SSe2TeZn4 [P3m1], ε_biax = +2% in the (0001) plane by PET-OMAD-S (machine-learned potential) -> energy relative to the unstrained structure 6.545 meV atom⁻¹, average in-plane stress (tensile positive) 2.246 GPa